DFT results

- MgCu4Sn-type MgYNi4: HSE06 DOS within ~0.2 eV of EF 0.451 states/eV per atom
- Zr4NiCu (Cmmm, No. 65): PBEsol (remark: without LO-TO splitting) maximum zone-center phonon frequency (no LO-TO splitting) 220 1/cm